Calculated properties

Within DFT-r2SCAN, BeCdZn3Se5 (Imm2, no. 44) is found to have a calculated electronic band gap of 1.9 eV. Within MACE-MPA-0 (machine-learned potential), TaNiSi (F-43m, no. 216) (at p = 5 GPa) is found to have a wavenumber of the lowest-lying optical phonon at the Brillouin zone centre (negative if imaginary) of 203.9 cm⁻¹.